Computed values

r²SCAN gives Ti$_{5}$Ge$_{3}$N (P6$_{3}$/mcm, #193) a formation energy of -1.1 eV per atom. r²SCAN+U predicts that CrSb(PO4)2 (P21/m) has a formation energy of -2.2 eV per atom.